compound, space group, case, method, remark, electron effective mass [m_e], expt.
trigonal GaN3ScY, P3m1, -, PBEsol, -, 0.35, -
ZrNCl, R-3m, -, LDA, -, 0.86, -
tetragonal Na3O4P, I-42m, -, RPBE+U, -, 0.51, -
rhombohedral BiSbSe2Te, R3m, -, LDA, doubtful: the gap is so narrow that the bands may be inverted, 0.10, -
trigonal Hf3S8Zr, P-3m1, -, rVV10, -, 0.71, -
PtS2Se2Sn, -, "2D slab, under an in-plane biaxial strain of +0.8%", PBE, doubtful: the result may have an error that comes from the set-up or the analysis, 0.51, -
InGaAlP3, Cm, -, r²SCAN, doubtful, 0.36, -
orthorhombic GeO8Si3, Cmmm, ε_biax = +3% in the (001) plane, PBEsol, -, 0.39, -
zinc-blende GaP, F-43m, +2.4% biaxial strain in the (001) plane, PBE, -, 0.09, "GaP (F-43m): electron mass = 0.25 m_e (n-type, cyclotron mass, B along [100], pulsed-field cyclotron resonance)"
rhombohedral FeNaO6Y2, R-3, +3% uniaxial strain parallel to [0001], PBEsol, -, 1.65, -
beta-N4Si3, P63/m, ε_biax = -1% in the (10-10) plane, PBE, -, 0.51, "N4Si3 (amorphous): electron mass = 0.5 m_e (film, approximate value)"
tetragonal AlO6Sr2Ta, P4/mmm, ε_biax = +2% in the (001) plane, PBEsol, doubtful, 0.42, -
Mg4Zn3O7, Imm2, +3% biaxial strain in the (010) plane, PBE, -, 0.26, -
corundum-type In2O3, R-3c, -, PBE, -, 0.14, In2O3 (Ia-3): electron mass = 0.3 m_e (crystalline)
hexagonal LiNRu, P63mc, -, PBEsol, doubtful, 1.54, -
monoclinic GeN8Si4Sn, Pm, -, GFN1-xTB (tight binding), -, 1.51, -